Computed values

With MACE-MPA-0 (machine-learned potential), we obtain for Nb3Ta2Te4 (#8) an average volume per atom of 21.5 A^3/atom.